Computed values

Q: What does r²SCAN+rVV10 give for Al₂Ga₂Sb₂SnTe (C2) (remark: doubtful: it includes the strain energy of another functional's geometry)?
A: The ΔE_mix vs. I4̄2m Ga₄SnSb₂Te and I4̄2m Al₄SnSb₂Te is 1.172 meV/atom.